O_i defect in amorphous In-Ga-Zn oxide, cation ratio In:Ga:Zn = 1:2:1, at a site where it rests at charge 0 as a peroxide ion, with O bonded to Zn at 2.00 Å, Zn at 2.03 Å, Zn at 2.14 Å, and O bonded to Ga at 2.03 Å | HSE06 (remark: a learned potential made the glass; not checked against measurements, and a related check on crystals missed; a single hole may be bound too weakly; one site in one model) | effective correlation energy U -1.39 eV